Simulation summary

Crystal & Case & Functional & Remark & Result \\
\hline
clean (100)-oriented TiN surface & reaction Ru(chd)(CO)3 → C9H7O3Ru* + H* (by C-H scission, on the surface's metal atoms; Ru(chd)(CO)3 = tricarbonyl(1,3-cyclohexadiene)ruthenium) at a full inhibitor layer of aniline (bound by aniline → C6H6N* + ½ H2; 4.5 per nm²), less one molecule per cell,, 1.78 nm² supercell & rev-vdW-DF2//r²SCAN+rVV10 & not checked against measurements; from a constrained structure, not a true saddle & apparent activation energy relative to the separated reactants 2.06 eV; energy barrier with respect to the adsorbed state 2.57 eV; E$_{TS}$(inhibited) − E$_{TS}$(uninhibited), each at its best site 1.92 eV \\
bare (0001) face of ruthenium & tricarbonyl(trimethylenemethane)ruthenium adsorbed on a full inhibitor layer of diethyl sulfide (bound by Et2S → C2H5S* + C2H5*; 2.5 per nm²), lateral cell area 1.57 nm², under 10 Pa of gas & transition-state theory on r²SCAN+rVV10 & not checked against measurements; with estimated vibrations & log10(θ) at adsorption-desorption equilibrium for the intact molecule, 250 °C, reactions ignored -7.9 \\
bare (110) face of tungsten & pentakis(dimethylamido)tantalum adsorbed on a full inhibitor layer of aniline (bound by aniline → C6H6N* + ½ H2; 2.7 per nm²), less one molecule per cell,, 1.48 nm² supercell & r²SCAN+rVV10 & - & minimum interatomic distance between H of the adsorbed molecule and W of the substrate surface 2.49 Å; vertical position of the precursor's Ta atom relative to the topmost non-hydrogen atom of the unperturbed layer, positive above 3.5 Å; Bader charge of the adsorbate -0.03 e \\
bare (111) face of copper & (1-ethyl-1,4-cyclohexadiene)(ethylbenzene)ruthenium adsorbed on a full inhibitor layer of 3-hexyne (bound by hexyne → C6H9* + ½ H2; 2.7 per nm²), 1.48 nm² supercell & r²SCAN+rVV10 & not checked against measurements & energy of molecular adsorption, with negative values meaning bound -0.72 eV \\
a-SiO$_2$ (4.1 OH/nm²) & dicarbonyl(methylcyclopentadienyl)(nitrosyl)molybdenum adsorbed on a full inhibitor layer of acetic acid (bound by AcOH + OH* → C2H3O2* + H2O; 3.4 per nm²), lateral cell area 1.45 nm², under 10 Pa of gas & transition-state theory on r²SCAN+rVV10 & not checked against measurements; one patch of a glass that a learned potential made; the slab has a lower form; with estimated vibrations & log10(θ) at adsorption-desorption equilibrium for the intact molecule, 250 °C, reactions ignored -7.8 \\
amorphous HfO$_2$ at an OH density of 6.7 per nm² on which Ru(cymene)(chd) has bound as O-Ru(cymene)(chd·H)* by taking H from a surface O-H* & H2 adsorbed, lateral cell area 1.19 nm², under 10 Pa of gas & transition-state theory on rev-vdW-DF2//r²SCAN+rVV10 & not checked against measurements; one patch of a glass that a learned potential made & log10(θ) at adsorption-desorption equilibrium for the intact molecule, 250 °C, reactions ignored -8.1 \\
wurtzite CoO(0001) with 5.7 bridging OH per nm² (a model of cobalt's native oxide) & reaction O-[C6H11]* + MoCl5 → O-MoCl4* + [C6H11]Cl* at a full inhibitor layer of 3-hexyne (bound by hexyne + H* → C6H11*; 2.8 per nm²), 1.40 nm² cell, gas at 10 Pa & transition-state theory on r²SCAN+rVV10 & not checked against measurements; a higher saddle may lie on the way; a product has no bond to the surface, and might desorb; a surface atom is drawn up, over an unknown barrier; an unconfirmed saddle; other bonds change too; the adsorbed precursor is ionized, so this holds only at about one per cell; with estimated vibrations & log₁₀ of the net reaction rate per surface site (s⁻¹) at 250 °C, side reactions ignored -17.1; log₁₀ of the net reaction rate per surface site (s⁻¹) at 400 °C, side reactions ignored -13.5; log₁₀ of the net reaction rate per surface site (s⁻¹) at 550 °C, side reactions ignored -11.1 \\
Si0.5Ge0.5(100), with OH on each dimer's Si and H on its Ge, on alternate sides of the row & reaction O-H* + HfCl4 → O-HfCl3* + HCl, 1.22 nm² cell, gas at 10 Pa & transition-state theory on r²SCAN+rVV10 & not checked against measurements; one random arrangement of the alloy & E$_a$ for desorption of the gaseous product (Arrhenius, 250 °C) 0.40 eV; log10 of the pre-exponential factor for product desorption in s⁻¹ at 250 °C 15.6; log10[k$_{des}$(product) (s⁻¹)] at 250 °C 11.7 \\
a-Al$_2$O$_3$ (7.2 OH/nm²) & reaction O-H* + MoO2Cl2 → O-MoO2Cl* + HCl at a full inhibitor layer of (dimethylamino)dimethyl(3,3,3-trifluoropropyl)silane (bound by SiMe2(C2H4CF3)(NMe2) + H* → SiC5H10F3* + C2H7N; 1.8 per nm²), lateral cell area 1.11 nm², under 10 Pa of gas & transition-state theory on rev-vdW-DF2//r²SCAN+rVV10 & not checked against measurements; from a constrained structure, not a true saddle; one patch of a glass that a learned potential made; the separated products may be too high; the slab has a lower form; with estimated vibrations & log₁₀ of the net reaction rate per surface site (s⁻¹) at 250 °C, side reactions ignored -8.2; log₁₀ of the net reaction rate per surface site (s⁻¹) at 400 °C, side reactions ignored -6.8; log₁₀ of the net reaction rate per surface site (s⁻¹) at 550 °C, side reactions ignored -5.9 \\
hydroxylated monoclinic ZrO2(-111), with 4.5 bridging OH per nm² & MoCl5 adsorbed on a full inhibitor layer of ethanol (bound by EtOH + OH* → C2H5O* + H2O; 4.5 per nm²), 1.33 nm² cell & HSE06-D3(BJ)//r²SCAN+rVV10 & not checked against measurements & energy of molecular adsorption, with negative values meaning bound -0.80 eV \\